Calculations on 3C-SiC (F-43m) with In on 3.7% of the Si sites (1.8×10²¹ cm⁻³) (periodic array of neutral dopants, at the undoped r2SCAN lattice, no spin-orbit coupling) with TASK on r²SCAN geometries (remark: not checked against measurements; its carriers are neither clearly free nor bound) yield a magnetic moment per dopant atom of 0.87 μB, a magnetisation projected onto the In atom of 0.08 μB and a contribution of In's neighbours to the magnetic moment of 0.30 μB.